First-principles data

According to r²SCANh, Gd3Mo6SbO24 in P1 has an E_g (r2SCANh) of 3.53 eV and a difference between the direct and fundamental band gaps (r2SCANh) of 0.03 eV.
At the r²SCANh level, Mg4Fe3SnP16O48 in P-1 shows an E_g (r2SCANh) of 3.03 eV.
According to r²SCANh, MgFe(CO3)2 in R-3 has an E_g (r2SCANh) of 2.87 eV and a difference between the direct and fundamental band gaps (r2SCANh) of 0.00 eV.
At the r²SCANh level, NaSmCoWO6 in P21 (remark: 4f levels left out) shows an E_g (r2SCANh) of 2.76 eV and a difference between the direct and fundamental band gaps (r2SCANh) of 0.03 eV.
At the r²SCANh level, CaCrF5 in C2/c shows an E_g (r2SCANh) of 4.44 eV and a difference between the direct and fundamental band gaps (r2SCANh) of 0.00 eV.
At the r²SCANh level, Mn3SiO4F2 in Pnma shows an E_g (r2SCANh) of 3.61 eV and a difference between the direct and fundamental band gaps (r2SCANh) of 0.00 eV.
According to r²SCANh, Y16Mo15O48Te in P-1 has an E_g (r2SCANh) of 1.45 eV.